crystal  case  method  remark  initial-state ΔBE(O 1s) vs. the O mean in the defect-free film [eV]  initial-state O 1s core-level binding energy shift relative to the same atom in the defect-free structure [eV]
amorphous InGaZnO4 (a-InGaZnO4)  O atom (bonded to 2 In and 1 Ga; 3.68 Å from the defect) at interstitial H (charge +1; as a hydroxyl; nearest metals Zn at 2.2 Å, In at 2.6 Å, Ga at 2.7 Å, In at 2.8 Å and Ga at 2.9 Å)  DFT (r2SCAN)  not checked against measurements; a learned potential made the glass; without the cell's charged background, about 0.2 eV higher per unit of positive charge; with the core hole its sign may differ  -0.38  -0.05